{"compound": "Ca2OsInO6", "space_group": "P21/c", "system": "neutral Ca vacancy, 40-atom cell", "method": "r2SCAN+rVV10", "remark": "not the ground state", "net spin moment of the cell [μB]": 10, "largest spin moment on one atom [μB]": 1.380}
{"compound": "Pt5SSe9", "space_group": "P3m1", "method": "r2SCAN+D3(BJ)", "lattice constant a [Å]": 3.710, "lattice constant c [Å]": 26.14}
{"compound": "(11-20) GaNTi6 surface", "space_group": "R-3", "system": "t_film = 3.8 Å", "method": "r2SCAN", "work function [eV]": 3.7}
{"compound": "Cu3Au-type Cu3Pd", "system": "Sb_Pd, on 1 of 8 sublattice sites", "method": "r2SCAN+SOC", "density of states within about 0.4 eV of the Fermi level [states/eV per atom]": 0.284}